DFT results

| crystal | system | functional | remark | oxygen-17 isotropic hyperfine coupling (HFC) [MHz] | smallest-magnitude ¹⁷O A-tensor principal component [MHz] | ¹⁷O hyperfine coupling Ayy (intermediate-magnitude principal value) [MHz] | largest-magnitude ¹⁷O A-tensor principal component [MHz] |
|---|---|---|---|---|---|---|---|
| amorphous indium-gallium oxide (1:2 In:Ga) | O atom (neighbours Ga at 1.86 Å (which has 4 O), Ga at 1.88 Å (5 O), In at 2.14 Å (5 O); 2.71 Å from the defect) at an O vacancy (charge +1; the missing O was bonded to 2 In and 1 Ga; nearest metals Ga at 1.7 Å, In at 2.0 Å, In at 2.3 Å, Ga at 3.4 Å and Ga at 3.4 Å) | HSE06 on r2SCAN geometries | not checked against measurements; a learned potential made the glass; this form is never the stable one in HSE06 | -57.8 | -50.2 | -50.5 | -72.7 |
| amorphous multicomponent oxide with In, Ga and Zn cations in a mole ratio of 4:2:3 | O atom (neighbours Ga at 1.92 Å (which has 3 O), Ga at 2.02 Å (5 O), In at 2.19 Å (6 O), In at 2.22 Å (6 O); 2.96 Å from the defect) at an O vacancy (charge +1; the missing O was bonded to 1 In, 1 Ga and 1 Zn; nearest metals Ga at 1.7 Å, Zn at 1.9 Å, In at 2.1 Å, In at 3.2 Å and Ga at 3.3 Å) | HSE06 on r2SCAN geometries | not checked against measurements; a learned potential made the glass; this form is never the stable one in HSE06 | -33.4 | -26.4 | -26.7 | -47.0 |
| amorphous multicomponent oxide with In, Ga and Zn cations in a mole ratio of 1:3:6 | O atom (neighbours Zn at 1.89 Å (which has 4 O), Ga at 1.93 Å (3 O), Zn at 2.10 Å (4 O), Zn at 2.11 Å (5 O); 3.66 Å from the defect) at an O vacancy holding one H (charge 0; as H on metal; the missing O was bonded to 2 Ga and 1 Zn; nearest metals Ga at 1.8 Å, Zn at 2.0 Å, Ga at 2.4 Å, Zn at 2.5 Å and Zn at 3.1 Å) | LAK on r2SCAN geometries | not checked against measurements; a learned potential made the glass; it may ionize in a larger cell; this form is never the stable one in HSE06 | -56.5 | -44.4 | -44.9 | -80.1 |
| amorphous indium-zinc oxide (2:1 In:Zn) | O atom (neighbours In at 2.08 Å (which has 3 O), In at 2.12 Å (5 O), In at 2.29 Å (6 O); 2.53 Å from the defect) at an O vacancy (charge +1; the missing O was bonded to 4 In; nearest metals In at 1.7 Å, In at 2.4 Å, In at 2.5 Å, In at 2.8 Å and Zn at 3.6 Å) | DFT-r2SCAN | not checked against measurements; a learned potential made the glass; it may ionize in a larger cell; this form is never the stable one in HSE06 | -29.5 | -17.5 | -17.9 | -53.3 |